DFT results

crystal, symmetry, method, result
ordered ScTe0.5Se0.5, R3m, DFT (r2SCAN), density 5.43 g/cm³; energy above competing phases 43 meV/atom; cohesive energy 4.78 eV/atom; states at Fermi level 0.12 per eV per atom
ScAsO4, Cmmm, DFT (r2SCAN), density 4.82 g/cm³; energy above competing phases 154 meV/atom; cohesive energy 5.36 eV/atom